DFT results

Hf4CN3 (space group C2/m) was studied in DFT-PBE, where its DOS within ~0.2 eV of E_F equals 0.270 states/eV per atom.

a HfAl(11-20) slab (space group P-6m2) (7.7 Å slab) was studied in DFT-PBE (remark: doubtful), where its DOS within ~0.2 eV of E_F equals 0.622 states/eV per atom.

Within DFT-PBE, VSnSe4 (space group P2/m) is found to have a DOS within ~0.2 eV of E_F of 0.562 states/eV per atom, a spin polarization near the Fermi level of 53.16 % and a largest on-site spin moment of 1.171 μ_B.

Within DFT-PBEsol, the (001) surface of PdAu4 (space group C2/m) (6.0 Å film) is found to have a DOS within ~0.2 eV of E_F of 0.366 states/eV per atom.

Within DFT-PBEsol, TiNiGe2 (space group Pmn21) is found to have a DOS within ~0.2 eV of E_F of 0.422 states/eV per atom.

Within RPBE, ordered Hf0.5Ti0.5Si2 (space group F222) is found to have a DOS within ~0.2 eV of E_F of 0.342 states/eV per atom.

Within DFT-PBE, HfZr2CN2 (space group Imm2) is found to have a DOS within ~0.2 eV of E_F of 0.273 states/eV per atom.

a PdNiSi4(11-20) slab (space group R-3m) (7.9 Å slab) was studied in rev-vdW-DF2, where its DOS within ~0.2 eV of E_F equals 0.278 states/eV per atom.

an IrNiSi2(010) slab (space group Pmc21) (6.0 Å slab) was studied in DFT-PBE, where its DOS within ~0.2 eV of E_F equals 0.622 states/eV per atom.

a CoAuSi2(100) slab (space group Pmn21) (5.2 Å slab) was studied in DFT-PBEsol, where its DOS within ~0.2 eV of E_F equals 0.475 states/eV per atom.

Within DFT (LDA), a sheet of VSeTe (space group P-3m1) (2-layer) (remark: doubtful) is found to have a DOS within ~0.2 eV of E_F of 0.376 states/eV per atom and a spin polarization near the Fermi level of -23.94 %.

A (11-20) film of SrGaAl (about 11 Å thick) was studied in DFT-PBEsol, where its DOS within ~0.2 eV of E_F equals 0.902 states/eV per atom.

A (010) film of CaSb2 (about 9 Å thick) was studied in DFT (LDA) (remark: doubtful), where its DOS within ~0.2 eV of E_F equals 0.497 states/eV per atom.

Within DFT-PBE, the (110) surface of IrCoNiCu (space group Pmm2) (8.5 Å film) is found to have a DOS within ~0.2 eV of E_F of 1.203 states/eV per atom, a spin polarization near the Fermi level of -30.76 % and a largest on-site spin moment of 1.860 μ_B.

a B82-Zr2Al(11-20) slab (space group P63/mmc) (4.9 Å slab) was studied in DFT-PBE, where its DOS within ~0.2 eV of E_F equals 1.581 states/eV per atom.

rock-salt ZrN was studied in rev-vdW-DF2, where its DOS within ~0.2 eV of E_F equals 0.332 states/eV per atom and its average Fermi velocity equals 10.25 10⁵ m/s.